{"compound": "free-standing (001) slab of antipolar orthorhombic (Pbca) Hf₀.₅Zr₀.₅O₂ with 6 cation layers", "system": "hkl in the 10.0 × 5.2 × 5.1 Å setting, alternating-plane Hf/Zr ordering, unpassivated, 2 Gd-substituted Hf sites and 1 O vacancy per 53 Å² cell, dopants in the first cation layer from the surface", "method": "r²SCAN on r²SCAN+rVV10 geometries", "remark": "the same calculation in r2SCAN+rVV10 missed its lab check; includes a lasting rearrangement of the host; the doped film is only metastable with the dopants in the middle; includes a rearrangement of a face with the dopants in the middle", "segregation energy relative to the film center (negative if favorable) [eV per Gd]": -0.680}